First-principles data

| compound | symmetry | case | method | remark | result |
|---|---|---|---|---|---|
| bare Mo(110) | - | reaction [C6H17N2Si]* + Mo(C6H6)2 → [C6H17N2Si]Mo(C6H6)* + C6H6 at a full inhibitor layer of bis(dimethylamino)dimethylsilane (bound by SiMe2(NMe2)2 → SiC6H17N2* + ½ H2; 2.0 per nm²), 1.54 nm² cell, gas at 10 Pa | transition-state theory on r²SCAN+rVV10 | not checked against measurements; a spectator ligand has slipped on or left its metal; from a constrained structure, not a true saddle; with estimated vibrations | log₁₀ of the Arrhenius prefactor for the surface reaction starting from the adsorbed state, in s⁻¹, at 250 °C 11.8; base-10 logarithm of the unimolecular rate constant from the adsorbed state in s⁻¹ at 250 °C -11.0 |
| β-carborundum | - | Mg(i) center | DD-RSH-CAM | a further charge may be stable; a lower state may be missing; this method missed its lab check | highest stable defect charge state 2 e; minimum stable charge state 0.00 e |
| InGaZnO4 (indium gallium zinc oxide) | P2/m | V(O)–Zn(Ga) complex, Ga and Zn ordered in rows, charge -1, on the O site with 2 Ga at 1.88 to 2.15 Å and 2 Zn at 1.97 Å | r2SCAN meta-GGA | - | atoms-in-molecules (AIM) charge of one zinc atom 0.8 Å from the defect's center 1.05 e; mean QTAIM charge q(Zn) of 2 atoms 2.1 Å from the centre of the defect 0.88 e; atoms-in-molecules (AIM) charge of one oxygen atom 2.2 Å from the defect's center -1.30 e; atoms-in-molecules (AIM) charge of one oxygen atom 2.4 Å from the defect's center -1.28 e; mean QTAIM charge q(O) of 2 atoms 2.6 Å from the centre of the defect -1.29 e; atoms-in-molecules (AIM) charge of one gallium atom 2.7 Å from the defect's center 1.87 e |
| surface step MoCl5* + H* ⟶ MoCl4* + HCl* on Mo5Si3(110) terminated by Si | - | - | optB88-vdW//rev-vdW-DF2 | the same calculation in rev-vdW-DF2 missed its lab check; only an estimate, as no saddle converged; further bonds break past the saddle | reaction barrier referenced to the separately adsorbed reactants 2.26 eV |
| gaseous GaMe2(Me-amd) | - | name: (N,N'-dimethylacetamidinato)dimethylgallium | B2GP-PLYP-D3(BJ)//ωB97X-D3(BJ) | not checked against measurements | vertical ionization energy 7.78 eV; adiabatic ionisation potential (AIP) 7.47 eV |
| a-TiO2 with a surface OH coverage of 4.1 per nm² | - | MoO2Cl2 adsorbed on a full inhibitor layer of butanethiol (bound by BuSH + OH* → C4H9S* + H2O; 2.7 per nm²), 1.46 nm² cell | transition-state theory on ωB97M-V//r²SCAN+rVV10 | not checked against measurements; one patch of a glass that a learned potential made; with estimated vibrations | Arrhenius activation energy of molecular desorption at 400 °C 1.35 eV; log10 of the molecular desorption rate constant in s⁻¹ at 250 °C 4.8; log10 of the molecular desorption rate constant in s⁻¹ at 400 °C 7.8; log10 of the molecular desorption rate constant in s⁻¹ at 550 °C 9.6 |
| Ru(0001), with a quarter layer of O in hcp hollows (2×2) | - | reacted H2Se (split into HSe (on Ru) and H (on Ru)), coverage 0.99 per nm² | r²SCAN on r²SCAN+rVV10 geometries | other products may be lower | work function after adsorption 4.99 eV |
| SiCl2I* → SiClI* + Cl* on the Mo/Si-terminated (110) surface of tetragonal MoSi2 | - | - | rev-vdW-DF2 | this method missed its lab check | intrinsic activation energy of the surface step, from the adsorbed reactant 0.08 eV |